First-principles data

DFT (PBEsol) predicts that an ultrathin sheet of WReS₂Se₂ (on the lattice of NbWS2Se2) has a magnetization M of 0.03 Bohr magnetons per atom. DFT (PBEsol) gives Heusler GaMnCo₂ in Fm3̄m a magnetization M of 1.02 Bohr magnetons per atom. Experimentally, it has a saturation moment per atom of 1.01 μB (cubic Heusler).